| compound | system | functional | remark | average length of the bonds to magnesium [Å] | Mg effective coordination number | average length of the bonds to titanium [Å] | Ti effective coordination number | average length of the bonds to antimony [Å] | Sb effective coordination number |
|---|---|---|---|---|---|---|---|---|---|
| TiO₂ (anatase, 12 f.u.) with Ti partially replaced by 2 Mg and 4 Sb | most stable configuration found, cell and ions fully relaxed, P1̄ symmetry | r²SCAN+rVV10 | not checked against measurements | 2.049 | 5.9 | 1.947 | 5.7 | 1.972 | 6 |